Simulation summary

crystal  symmetry  case  functional  electronic DOS in a window of about ±0.2 eV centered on the Fermi energy [states/eV per atom]
Hf2Nb3TiC6  C2/m  (110) surface, 9.0 Å film  N12  0.281
V2MoAu  P4/nmm  (100) surface, 9.2 Å film  HSE  0.562
Mg2Ga2Al3  C2/m  (100) surface, 14.2 Å film  vdW-DF-cx  0.360
W5As4  -  (110) slab, about 14 Å thick, with Bi for the outermost As  rVV10  0.572